Relaxed structures from a DFT study of the gas-phase reaction MoH2Cp2 + SiH(NH2)3 → MoH3Cp + Si(NH2)3(cyclo[CHCHCHCHCH]); second reactant: a molecular model of a hydride on nitride, surface modeled: silicon nitride

They can include metastable forms and fragments. Learned potentials proposed many of the starting structures.

The products' complex (10 C, 19 H, 1 Mo, 3 N and 1 Si atoms, singlet), relaxed in ωB97X-D3(BJ):
34
pbc="F F F"
Mo -0.091 -0.675 1.067
C -0.147 -2.588 2.384
H -0.468 -2.586 3.423
C 1.183 -2.424 1.918
H 2.065 -2.267 2.538
C 1.163 -2.529 0.493
H 2.026 -2.44 -0.165
C -0.174 -2.773 0.083
H -0.516 -2.921 -0.939
C -0.992 -2.791 1.248
H -2.066 -2.961 1.272
C 1.431 0.574 0
H 2.175 0.181 -0.695
C 1.684 0.636 1.42
H 2.543 0.239 1.961
C 0.569 1.284 2.005
H 0.429 1.498 3.063
C -0.33 1.573 0.92
H -1.276 2.089 1.087
C 0.496 1.732 -0.356
H 1.035 2.708 -0.371
H -1.736 -0.389 1.072
H -0.84 -0.321 2.518
N -2.115 1.635 -1.633
H -2.771 1.693 -2.398
H -2.454 1.027 -0.903
Si -0.428 1.601 -1.992
H -0.796 -0.491 -0.428
N -0.246 2.93 -3.08
H 0.637 3.07 -3.544
H -0.694 3.807 -2.865
N 0.295 0.302 -2.877
H 0.413 -0.576 -2.394
H -0.002 0.154 -3.831
